| Crystal | Space group | Case | Functional | Result |
|---|---|---|---|---|
| SrAgP | P6$_3$/mmc | temperature: 300, doping: 20 | DFT-r2SCAN | complexity factor with 10²⁰ electrons per cm³ at 300 K 9.9; ratio of the best axis's peak power factor with electrons at 300 K to the worst axis's at that doping 5.8; complexity factor with 10²⁰ holes per cm³ at 300 K 2.4; ratio of the best axis's peak power factor with holes at 300 K to the worst axis's at that doping 7.0 |
| ScAsTe | Pnma | temperature: 300, doping: 20 | DFT-r2SCAN | complexity factor with 10²⁰ electrons per cm³ at 300 K 2.3; ratio of the best axis's peak power factor with electrons at 300 K to the worst axis's at that doping 1.3; complexity factor with 10²⁰ holes per cm³ at 300 K 4.1; ratio of the best axis's peak power factor with holes at 300 K to the worst axis's at that doping 2.5; two-signed Seebeck coefficient at 300 K 102 μV/K |
| InSbSi$_2$Te$_6$ | R3 | temperature: 300, doping: 20 | DFT-r2SCAN | complexity factor with 10²⁰ electrons per cm³ at 300 K 5.0; ratio of the best axis's peak power factor with electrons at 300 K to the worst axis's at that doping 11.0; complexity factor with 10²⁰ holes per cm³ at 300 K 5.1; ratio of the best axis's peak power factor with holes at 300 K to the worst axis's at that doping 1.7 |
| AgCuZnSiTe$_4$ | I-4 | temperature: 300, doping: 20 | DFT-r2SCAN | complexity factor with 10²⁰ electrons per cm³ at 300 K 2.3; ratio of the best axis's peak power factor with electrons at 300 K to the worst axis's at that doping 1.5; complexity factor with 10²⁰ holes per cm³ at 300 K 1.6; ratio of the best axis's peak power factor with holes at 300 K to the worst axis's at that doping 1.0 |
| Sc$_8$OsAu$_2$ | C2/m | temperature: 300, doping: 20 | DFT-r2SCAN | complexity factor with 10²⁰ electrons per cm³ at 300 K 7.3; complexity factor with 10²⁰ holes per cm³ at 300 K 6.2; two-signed Seebeck coefficient at 300 K 35 μV/K |